Simulation summary

| Crystal | Case | Theory | Remark | Result |
|---|---|---|---|---|
| reaction MoCl5(g) + Si2H6(g) → Mo(SiH3)Cl4(g) + SiH3Cl(g) | - | r2SCAN-D4 on a saddle from the learned potential OrbMol-v2 | not checked against measurements; DFT didn't confirm this saddle | TS electronic energy relative to isolated reactants (doublet surface) 50.6 kJ/mol |
| gas-phase oxidative addition Ru(tmm)(CO)2 + HI → RuH(tmm)I(CO)2 | tmm: trimethylenemethane | r2SCAN-D4 on a saddle from the learned potential OrbMol-v2 | not checked against measurements; DFT didn't confirm this saddle | transition-state electronic energy relative to the separated reactants (triplet path) 87.3 kJ/mol |
| gas-phase addition of BH3 to RuO4 to form RuH(O)3(BH2O) | - | ωB97M-V on a saddle from the learned potential OrbMol-v2 | not checked against measurements; DFT didn't confirm this saddle | ΔEel(separated reactants → TS) for step 1 of 2 on the singlet potential energy surface -24.2 kJ/mol |
| insertion In(CH3)3(g) + SiCl2(g) → In(SiCl2CH3)(CH3)2(g) | - | ωB97M-V on a saddle from the learned potential OrbMol-v2 | not checked against measurements; DFT didn't confirm this saddle | electronic energy of the singlet transition state relative to the separated reactants -18.8 kJ/mol |
| exchange reaction IrF6(g) + BH3(g) → IrHF5(g) + BH2F(g) | - | PW6B95-D3(BJ) on a saddle from the learned potential OrbMol-v2 | not checked against measurements; DFT didn't confirm this saddle; strong spin-orbit coupling is left out | transition-state electronic energy relative to the separated reactants (quartet path, step 1 of 2) -22.2 kJ/mol |
| reaction MoOCl4(g) + Si2H6(g) → MoO(SiH3)Cl3(g) + SiH3Cl(g) | - | r2SCAN-D4 on a saddle from the learned potential OrbMol-v2 | not checked against measurements; DFT didn't confirm this saddle | electronic energy of the singlet transition state relative to the separated reactants 145.3 kJ/mol |
| gas-phase ligand exchange Rh(Me-amd)(CO)2 + AlH3 → RhH(CO)2 + AlH2(Me-amd) | Me-amd: N,N'-dimethylacetamidinate | PW6B95-D3(BJ) on a saddle from the learned potential OrbMol-v2 | not checked against measurements; DFT didn't confirm this saddle | ΔEel(separated reactants → TS) for step 2 of 2 on the singlet potential energy surface -180.4 kJ/mol |
| homogeneous gas reaction of WO3 with CO yielding WO2 and CO2 by transfer of an oxygen atom | - | PBE0-D3(BJ) on a saddle from the learned potential OrbMol-v2 | not checked against measurements; DFT didn't confirm this saddle | ΔEel(separated reactants → TS) for step 2 of 2 on the singlet potential energy surface -17.7 kJ/mol |